Ba2 F1 In1 O3 [P4/nmm, no. 129], biaxially strained by +2% in the (001) plane, cell otherwise fixed
functional: HSE06
calculated smallest valence-to-conduction band gap at the same k-point: 4.103 eV

Ge2 S6 Si1 [Fdd2, no. 43]
functional: RS-DDH
calculated smallest valence-to-conduction band gap at the same k-point: 4.098 eV